Calculated properties

With rev-vdW-DF2, we obtain for rhombohedral Sc$_{2}$NCl$_{2}$ (R$\bar{3}$m) an atomic volume of 17.0 Å³ per atom.

With r2SCAN, we obtain for CsAg3S2 (C2/m) a density of 5.89 g/cm3, a ΔE vs. competing phases of 21 meV atom⁻¹ and a cohesive energy E$_{c}$ of 3.04 eV/atom.

Calculations on the (11-20) surface of BaGaSiH (P3m1) with r²SCAN+rVV10 yield an E$_{vac}$ − E$_{VBM}$ of 3.64 eV.

With r²SCAN+rVV10, we obtain for a (001)-oriented surface of tetragonal BiTh$_{2}$Sb$_{3}$ (P$\bar{4}$m2) an E$_{vac}$ − E$_{F}$ of 4.90 eV.

Calculations on tetragonal Ru$_{4}$ScB$_{4}$ (I4$_{1}$/acd) (compare: mixture) with PBEsol yield a volume V from the PBE functional revised for solids (PBEsol) of 11.02 Å³ per atom and an energy of formation ΔE$_{f}$ (GGA-PBEsol) of -0.483 eV/atom.

Calculations on Al with 0.3% Ca, 50 nm grains and Σ5(310) boundaries with PBE segregation energy in McLean's isotherm yield a grain-interior solute concentration of 0.044 at%.

With optB86b-vdW, we obtain for rhombohedral Al$_{2}$CCl$_{2}$ (R$\bar{3}$m) a density of 2.67 g/cm3 and a ΔE vs. competing phases of 197 meV atom⁻¹.

Calculations on a (112)-oriented surface of orthorhombic TlPd$_{2}$Sr$_{2}$ (Immm) with r2SCAN yield a specific surface energy of 0.65 J/m².